Simulation summary

We ran r2SCAN+SOC on Sn_Si in Ir₂Si (space group Pnma) (1-in-8 replacement) and found that its density of states within about 0.4 eV of the Fermi energy is 0.477 states/eV per atom. We ran r2SCAN meta-GGA on Sc_Au⁰ in Sc₃Au₂CuZn₃ (space group P31m) (27-site supercell, all Δμ = 0 relative to the elemental phases) and found that its formation enthalpy is 2.96 eV. When a 2D slab of Bi₂Sb₂S₃Te₃ (space group Pm) (2-layer-thick film) is calculated with rVV10, the cleaving energy is 0.38 J/m^2. When BaAuP (space group P6₃/mmc) is calculated with DFT (PBEsol), the density of states within about 0.4 eV of the Fermi energy is 0.193 states/eV per atom. When TaPt₂Ni (space group Pmmn) is calculated with optB86b-vdW (remark: doubtful: it includes the strain energy of another functional's geometry), the E_form is -0.68 eV atom⁻¹. When NbW2Cu2Al4 (space group C2/m) is calculated with SevenNet-l3i5 (machine-learned potential), the E_form is -0.12 eV atom⁻¹. We ran r2SCAN meta-GGA on ordered Ta₀.₂₅Nb₀.₇₅Pd₂ (space group Immm) and found that its E_form is -0.41 eV atom⁻¹. When the (100) surface of MgSc2Au2 (space group P4/mbm) (15.3 Å film) is calculated with BLYP (remark: doubtful: it includes the strain energy of another functional's geometry), the surface energy γ is 1.28 J/m^2. When BaFeNiP2O8 (space group R3) is calculated with CHGNet 0.3.0 (machine-learned potential), the average volume per atom is 12.8 A^3/atom. We ran r2SCAN+rVV10 on HfTa₂Co₄Ge₂Si₂ (space group Immm) (remark: doubtful: it includes the strain energy of another functional's geometry) and found that its E_form is -0.55 eV atom⁻¹. When Mo_W in double perovskite Ba₂ZnWO₆ (1-in-4 replacement) is calculated with DFT (PBEsol), the substitutional energy is 0.87 eV. We ran PET-OMAD-S (machine-learned potential) on Nb8In (space group I4/mmm) and found that its incompressibility is 142 GPa. We ran DFT-LDA on KAg₃ZrS₄ (space group P-43m) and found that its effective mass of electrons is 0.31 mₑ. We ran PET-OMat-S+D3(BJ) (machine-learned potential) on V_S⁰ (site 4 of 7) in Cd₅Zn₂S₇ (space group Cm) (28-site supercell, all Δμ = 0 relative to the elemental phases) and found that its formation enthalpy is 2.60 eV. We ran r2SCAN+D3(BJ) on a sheet of MgBrAt (space group C2/m) (1 layer) and found that its effective mass of electrons is 0.27 mₑ. When Hᵢ⁰ in MgCdZnS₃ (space group Cm) (36-atom host supercell) is calculated with r2SCAN meta-GGA, the greatest distance moved by any host atom is 0.641 angstrom.